Calculated properties

formula; system; functional; remark; result
gas-phase reaction GaH2(SH) → GaH + H2S; -; PBE0-D3(BJ); not checked against measurements; "298 K reaction enthalpy 163.0 kJ mol⁻¹; entropy of reaction, ΔS_rxn (T = 298 K, P = 1 bar) 128 J/(mol K)"
silylation channel of the gas-phase Co(CH2CHCH2)(CO)3 + SiH4 reaction leading to Co(SiH3)(CO)3 + CH3CHCH2; -; r2SCAN-D4//ωB97X-D3(BJ); not checked against measurements; ΔHr(T = 298 K) 53.5 kJ mol⁻¹
gas-phase reaction TaCl4(NEtMe) → TaHCl4 + MeN=CHMe; -; ωB97M-V//PBE0-D3(BJ) in PySCF; not checked against measurements; 298 K reaction enthalpy 191.1 kJ mol⁻¹
the gas-phase reaction TiCl4 + HF → TiFCl3 + HCl; -; r2SCAN-D4//PBE0-D3(BJ); not checked against measurements; 298 K reaction enthalpy -26.6 kJ mol⁻¹
the gas-phase reaction AsCl3 + NH3 → AsCl2(NH2) + HCl; -; ωB97M(2)//PBE0-D3(BJ); not checked against measurements; 298 K reaction enthalpy 29.6 kJ mol⁻¹
ligand redistribution MoO2F2(g) + BH3(g) → MoH(O)2F(g) + BH2F(g); -; r2SCAN-D4//ωB97X-D3(BJ); not checked against measurements; ΔHr(T = 298 K) -11.4 kJ mol⁻¹
ligand redistribution AlF3(g) + Al(CH3)2Cl(g) → AlClF2(g) + Al(CH3)2F(g); -; PBE0-D3(BJ)//ωB97X-D3(BJ); not checked against measurements; ΔHr(T = 298 K) 0.5 kJ mol⁻¹
gas-phase reaction Sc(MeCp)3 → ScH(MeCp)2 + cyclo[C(CH2)CHCHCHCH]; -; r2SCAN+rVV10//PBE0-D3(BJ); not checked against measurements; ΔHr(T = 298 K) 235.1 kJ mol⁻¹
gas-phase reaction CH3N(CH3)CH2CH2NCH2 → HN(CH3)2 + CH2CHNCH2; -; rev-vdW-DF2//PBE0-D3(BJ); not checked against measurements; ΔHr(T = 298 K) 59.0 kJ mol⁻¹
the gas-phase reaction WCl6 + SiH4 → WHCl5 + SiH3Cl; -; r2SCAN-D4//PBE0-D3(BJ); not checked against measurements; 298 K reaction enthalpy 16.1 kJ mol⁻¹
insertion reaction SiHCl3 + SiF2 → SiHF2SiCl3 in the gas phase; -; PW6B95-D3(BJ)//ωB97X-D3(BJ); -; ΔHr(T = 298 K) -114.5 kJ mol⁻¹
gas-phase reaction SiF4 → SiF3 + F; -; ωB97M-V//PBE0-D3(BJ); -; ΔHr(T = 298 K) 681.2 kJ mol⁻¹
gas-phase reaction Al(CH3)Cl2 → AlCl + CH3Cl; -; PBE0-D3(BJ); not checked against measurements; "ΔHr(T = 298 K) 292.6 kJ mol⁻¹; ΔS_reaction (T = 298 K, P = 1 bar) 131 J/(mol K)"
gas-phase reaction HfCp(NMe2)3 + H2O → Hf(NMe2)3(OH) + CpH; -; PBE0-D3(BJ); not checked against measurements; "298 K reaction enthalpy 19.8 kJ mol⁻¹; entropy of reaction, ΔS_rxn (T = 298 K, P = 1 bar) 59 J/(mol K)"
the gas-phase reaction InCl2(NHtBu) → InCl2(NH2) + Me2C=CH2; -; ωB97M-V//PBE0-D3(BJ); not checked against measurements; "298 K reaction enthalpy 65.4 kJ mol⁻¹; reaction Gibbs energy, ΔrG, at T = 298 K and p = 1 bar 11 kJ mol⁻¹; reaction Gibbs energy, ΔrG, at T = 500 K and p = 1 bar -29 kJ mol⁻¹; reaction Gibbs energy, ΔrG, at T = 700 K and p = 1 bar -68 kJ mol⁻¹"
the gas-phase reaction Se(NEt2)2 + NH3 → Se(NH2)(NEt2) + HNEt2; -; r2SCAN-D4//PBE0-D3(BJ); not checked against measurements; 298 K reaction enthalpy 10.5 kJ mol⁻¹
gas-phase reaction Al(N(CH3)2)Br2 → AlHBr2 + CH3NCH2; -; RPBE//PBE0-D3(BJ); not checked against measurements; ΔHr(T = 298 K) 141.1 kJ mol⁻¹
gas-phase reaction AsH2(tBu) + H2O → AsH(tBu)(OH) + H2; -; ωB97M-V//PBE0-D3(BJ); not checked against measurements; "298 K reaction enthalpy 25.2 kJ mol⁻¹; reaction Gibbs energy, ΔrG, at T = 298 K and p = 1 bar 33 kJ mol⁻¹; reaction Gibbs energy, ΔrG, at T = 500 K and p = 1 bar 38 kJ mol⁻¹; reaction Gibbs energy, ΔrG, at T = 700 K and p = 1 bar 42 kJ mol⁻¹"
gas-phase reaction Cu(iPr-amd) → CuH + CH3CH(CH3)NC(CH3)NC(CH3)CH3; iPr-amd: N,N'-diisopropylacetamidinate; RPBE//PBE0-D3(BJ); not checked against measurements; ΔHr(T = 298 K) 71.9 kJ mol⁻¹
gas-phase reaction CH3C(CH2)NC(CH3)NCCH2 → CH3C(NH)NCCH2 + CH2CCH2; -; r2SCAN+rVV10//PBE0-D3(BJ); not checked against measurements; ΔHr(T = 298 K) 143.3 kJ mol⁻¹
gas-phase reaction ZnCl(O2CH) → ZnHCl + CO2; -; r2SCAN-D4//PBE0-D3(BJ); not checked against measurements; 298 K reaction enthalpy 45.5 kJ mol⁻¹
gas-phase reaction SnBr4 + HF → SnFBr3 + HBr; -; ωB97M(2)//PBE0-D3(BJ); not checked against measurements; 298 K reaction enthalpy 45.2 kJ mol⁻¹
gas-phase reaction SiCl(CH3)3 + SiF(OSiH3)3 → SiF(CH3)3 + SiCl(OSiH3)3; "second reactant: a molecular model of a fluoride; surface modeled: silica"; PW6B95-D3(BJ)//ωB97X-D3(BJ); not checked against measurements; ΔHr(T = 298 K) 13.0 kJ mol⁻¹
gas-phase reaction ZrCl3(OiPr) → ZrCl3(OH) + propene; -; ωB97M-V//PBE0-D3(BJ) in PySCF; not checked against measurements; 298 K reaction enthalpy 79.6 kJ mol⁻¹
gas-phase protolysis Ru(C2H5)Cp(CO)2 + CH3CH(CH3)OH → Ru(CH3CH(CH3)O)Cp(CO)2 + C2H6; -; ωB97M-V//ωB97X-D3(BJ); this method missed its lab check on transition metals' reaction enthalpies; "ΔHr(T = 298 K) 10.0 kJ mol⁻¹; reaction free energy ΔG at 100 °C and 1 bar 20.7 kJ mol⁻¹; reaction free energy ΔG at 200 °C and 1 bar 24.2 kJ mol⁻¹; reaction free energy ΔG at 300 °C and 1 bar 28.0 kJ mol⁻¹; reaction free energy ΔG at 400 °C and 1 bar 31.8 kJ mol⁻¹"
the gas-phase reaction NbCp(CO)4 → NbCp(CO)3 + CO; -; ωB97M-V//PBE0-D3(BJ); "not checked against measurements; unsure, as CCSD(T) disagrees; a ground state's spin is unsure"; ΔHr(T = 298 K) 162.9 kJ mol⁻¹
gas-phase reaction Y(iPr-fmd)3 + NH3 → Y(NH2)(iPr-fmd)2 + HiPr-fmd; iPr-fmd: N,N'-diisopropylformamidinato; ωB97M(2)//PBE0-D3(BJ); not checked against measurements; 298 K reaction enthalpy 129.1 kJ mol⁻¹
gas-phase reaction SiCl4 + HF → SiFCl3 + HCl; -; CCSD(T)//PBE0-D3(BJ); -; 298 K reaction enthalpy -53.8 kJ mol⁻¹
the gas-phase reaction WHBr3 → WBr2 + HBr; -; CCSD(T)//PBE0-D3(BJ); "not checked against measurements; a ground state's spin is unsure"; 298 K reaction enthalpy 274.0 kJ mol⁻¹
the gas-phase reaction Al(iPr-amd)(CH3)2 → Al(CH3CH(CH2)NC(CH3)NCH(CH3)CH3)(CH3) + CH4; iPr-amd: N,N'-diisopropylacetamidinate; RPBE//PBE0-D3(BJ); not checked against measurements; ΔHr(T = 298 K) 103.2 kJ mol⁻¹
gas-phase reaction HF + Si(NH2)(OSiH3)3 → NH3 + SiF(OSiH3)3; "second reactant: a molecular model of an amino group on oxide; surface modeled: silicon oxynitride"; CCSD(T)//ωB97X-D3(BJ); not checked against measurements; ΔHr(T = 298 K) -83.7 kJ mol⁻¹
gas-phase reaction SnMe3(nPr) → SnHMe3 + propene; -; PBE0-D3(BJ); not checked against measurements; "298 K reaction enthalpy 106.0 kJ mol⁻¹; entropy of reaction, ΔS_rxn (T = 298 K, P = 1 bar) 158 J/(mol K)"